First-principles data

Calculations on a surface Pt atom (bonded to 9 Pt, and to O of the adsorbate; 1.1 Å below the adsorbate-free surface's top heavy atom) beside reacted acetic acid (split into C2H3O (on O and Pt) and OH (on Pt)) on Pt(111)-(2×2) with 0.25 ML of O in fcc sites (θ = 0.94 nm⁻²) with PBEsol ΔSCF on r2SCAN+rVV10 geometries (remark: other products may be lower) yield a Pt 4f7/2 core-level binding energy relative to E_F (calibrated against one experimental peak) of 71.50 eV and a Pt 4f7/2 binding energy shift relative to the substrate peak of 0.44 eV.